Within r²SCAN+U+rVV10, V$_6$O$_5$F$_2$ (space group R-3m) is found to have a calculated density of 5.21 g/cc.
Within r²SCAN, KPt4P (space group P4/nbm) is found to have a calculated density of 11.70 g/cc, an energy relative to competing phases of 155 meV atom⁻¹, a crystal binding energy relative to isolated atoms of 4.72 eV/atom and a Fermi-level density of states of 0.74 per eV per atom.